Computed values

* (11-20)-oriented Mg<sub>2</sub>PCl surface (space group #187), 9.0 Å thick layer: HSE06@PBE calculated band gap 2.66 eV
* (11-20)-oriented HfNb<sub>2</sub>VC<sub>4</sub> surface (space group #160), 7.9 Å thick layer: r2SCAN calculated band gap 0.00 eV
* Li<sub>5</sub>Al<sub>4</sub> (space group #12), Ge dopant on an Al site (GeAl) (next to 3 Al and 11 Li), 1/32 substitution: PBE D(E) averaged from about 0.4 eV below to about 0.4 eV above E<sub>F</sub> 0.161 states/eV per atom
* NaLiN<sub>2</sub>O<sub>6</sub> (space group #148): HSE06 (remark: doubtful: it includes the strain energy of another functional's geometry) E<sub>mix</sub> (ref. NaNO<sub>3</sub> and LiNO<sub>3</sub>, both R-3c) 1.388 meV atom⁻¹